Compound	Symmetry	Case	Method	Remark	Result	expt.
Na3HgF6	R3	-	PBEsol	doubtful: the average over energy may be far from the value at the Fermi level itself, and can even change the other way	density of states within about 0.2 eV of the Fermi level 1.021 states/eV per atom	-
wurtzite cadmium oxide	-	-1% axial strain in the [1-100] direction	r2SCAN	-	energy relative to the unstrained cell 0.272 meV/atom; uniaxial stress, positive in tension -0.419 GPa	-
SnGeHfO6	P312	-	SOGGA11	-	energy of formation -1.83 eV per atom	-
tetragonal CuPd2 intermetallic	I4/mmm, #139	-	PBEsol	-	density of states within about 0.2 eV of the Fermi level 1.257 states/eV per atom; mean Fermi velocity 3.054 10⁵ m/s; shear modulus (Hill average) 60.46 GPa; Young's modulus (Hill average) 164.1 GPa; elastic constant C11 291.6 GPa; elastic constant C12 118.1 GPa	-
hexagonal AsGeLa2Pd2	P-6m2, #187	-	rev-vdW-DF2	-	energy of formation -1.07 eV per atom	-
tetragonal vanadium molybdenum silicide V2MoSi2	P4/mbm, #127	-	MACE-MPA-0 (machine-learned potential)	-	lowest optical phonon at the zone centre (negative if imaginary) 122.7 cm⁻¹	-
rock-salt magnesium selenide	-	-	TASK	-	calculated band gap 4.13 eV	MgSe (zincblende, F-43m): band gap = 4.0 eV
hexagonal titanium arsenide	P-6m2, #187	-	r2SCAN+SOC	-	density of states within about 0.2 eV of the Fermi level 0.326 states/eV per atom; largest spin moment on one atom 0.654 μB; largest orbital moment on one atom, in size 0.018 μB	-
cubic ZrNbAl4 intermetallic	F-43m, #216	-	PET-OMat-S (machine-learned potential)	-	volume 16.9 Å³ per atom	-
tetragonal ordered Ge0.5Si2.5C	I-4, #82	-	HSE06	-	density 3.363 g/cm³; mean distance to the nearest neighbour 2.036 Å; lattice constant a 4.946 Å; lattice constant c 9.572 Å; mean distance from Ge to its 4 nearest neighbours 2.350 Å; mean distance from C to its 4 nearest neighbours 1.939 Å	-
monoclinic SSe2TeZn4	Pm, #6	-	r2SCAN+rVV10	-	mean electron mass 0.31 electron masses	-
tetragonal BBa3N3	P4/mmm, #123	-	HSE06	-	volume 21.0 Å³ per atom	-
VAu2	I4/mmm	-	HISS	not the ground state	density of states within about 0.2 eV of the Fermi level 0.288 states/eV per atom; spin polarisation near the Fermi level -20.40 %; largest spin moment on one atom 2.695 μB	-
CdMg4S4Se	I-4m2	-4.5% biaxial strain in the (110) plane	DD-r2SCANH	-	calculated band gap 4.55 eV	-
NaBaSF	P4/nmm	-	N12	-	shear modulus (Hill average) 21.19 GPa; Young's modulus (Hill average) 54.39 GPa; elastic constant C11 83.99 GPa; elastic constant C12 15.90 GPa; elastic constant C13 29.29 GPa	-
Cu3Al	P4/mmm	-	PBEsol	-	density of states within about 0.4 eV of the Fermi level 0.297 states/eV per atom	-
Sr4OSe3	P4/mmm	-	r2SCAN+D3(BJ)	-	volume 27.5 Å³ per atom	-
Zr2HfGeO8	I-4	-	HSE06	doubtful: it includes the strain energy of another functional's geometry	energy of mixing from ZrGeO4 and ZrHfO4 in the I41/a structure -10.30 meV/atom	-
rhombohedral Cd4HgSSe4	R3m, #160	-	PBEsol	doubtful: the gap is so narrow that the bands may be crossed or inverted	calculated smallest direct gap 0.021 eV	-
monoclinic Pt4Pd4ZnAg intermetallic	C2/m, #12	-	r2SCAN	-	density 15.16 g/cm³; mean distance to the nearest neighbour 2.731 Å; lattice constant a 4.844 Å; lattice constant b 13.73 Å; lattice constant c 4.843 Å; β of the conventional cell 110.3 °	-
tetragonal strontium calcium zinc chloride SrCaZn2Cl8	I-4, #82	strained +3.6% in shear between [001] and [110]	HSE06	-	calculated smallest direct gap 5.939 eV	-
FeB	P-6m2	+1.5% biaxial strain in the (11-20) plane	LDA	-	lowest optical phonon at the zone centre (negative if imaginary) 570.4 cm⁻¹	-
ZrSn3S7Se	P3m1	-	rVV10	without LO-TO splitting	top optical phonon 328 cm⁻¹	-
trigonal Pd2In3 intermetallic	P-3m1, #164	+2% axial strain in the [11-20] direction	r2SCAN	doubtful: the k-mesh, or the interpolation on it, may be too coarse	lattice constant a 4.548 Å; lattice constant c 5.542 Å	unstrained Pd2In3 (D5_13 type, P-3m1): a = 4.53, c = 5.5 Å